Simulation summary

rev-vdW-DF2//r2SCAN+rVV10 run on bare bixbyite In2O3(111) slab, etch step *InCl2 + HCl(g) → *InCl2-Cl + H (on 1 O) (HCl splitting its H-Cl bond; once the site has reacted with 2 HCl), 1.78 nm² slab model (remark: not checked against measurements; other bonds change too; the product isn't quite the equation's; the reference surface relaxed to a lower form) finished: reaction energy (from the separated reactants to the product) = -1.02 eV
optB88-vdW//rev-vdW-DF2 run on the reaction NH3* → NH2* + H* on Al/Ni-terminated NiAl(110) precovered with 6.4 NH per nm², 0.94 nm² cell (remark: not checked against measurements; the surface itself rearranges) finished: reaction energy (each species adsorbed separately) = -0.13 eV
optB88-vdW//rev-vdW-DF2 run on reaction Al(CH3)(Cp)* → Al(Cp)* + CH3* on Al/Ru-terminated RuAl(110) (remark: this method puts whole depositions too far uphill; an adsorbate's ring lies on the surface, and has nearly left its metal) finished: reaction energy (each species adsorbed separately) = 0.41 eV
r2SCAN+rVV10//rev-vdW-DF2 run on reaction Al(acac)(CH3)2* → Al(acac)(CH3)* + CH3* on Al/Cu-terminated η2-CuAl(001) (axes b < c < a), acac: acetylacetonate (remark: this method puts whole depositions too far uphill) finished: reaction energy (each species adsorbed separately) = -0.46 eV